Computed values

Experimentally, unstrained ZnF2 (P42/mnm) has a band gap of 7.0 eV. According to hybrid DFT (HSE06), ZnF2 (zinc difluoride) in I4/mmm, tetragonal (fixed FeF2 cell) has a theoretical E_gap of 5.58 eV.